Simulation summary

* trigonal V2Tl2Rb2O7 (space group P-3m1): r²SCAN+U O vacancy formation energy E_vac at the surface 4.84 eV
* Sc2Pt3Si5 (space group Ibam), (101) surface: r2SCAN (remark: on (101), S next to Sc and Si, H to Pt and Sc) r2SCAN dissociative adsorption energy of H2S (adjacent fragments) -0.95 eV
* monoclinic MoSi2O6 (space group C2/c): r²SCAN+U mass per unit volume 3.73 g cm⁻³, signed distance to the hull of all other phases (positive above) 85 meV per atom
* rhombohedral Pd4Sb3Te5 (space group R3): r²SCAN+rVV10 total magnetic moment per atom 0.0 Bohr magnetons per atom